Simulation summary

bare TiN(100) versus amorphous SiO2 with 4.1 OH per nm², initial uptake of isopropoxodimethylaluminium with no inhibitor, precursor at 10 Pa by transition-state theory on optB88-vdW//r2SCAN+rVV10 (no better than guessing on published processes) (remark: r2SCAN+rVV10 missed its lab check on sticking probabilities; first steps on ideal surfaces, not a film's selectivity; one patch of a glass that a learned potential made; the reference surface relaxed to a lower form; the slab has a lower form; this approach missed its lab check on selectivity; uptake on SiO2 may be too high; uptake on TiN(100) may be too high) → log₁₀(r(TiN(100))/r(SiO2)), T = 150 °C 0.0, log₁₀(r(TiN(100))/r(SiO2)), T = 250 °C 0.0, log₁₀(r(TiN(100))/r(SiO2)), T = 350 °C 0.0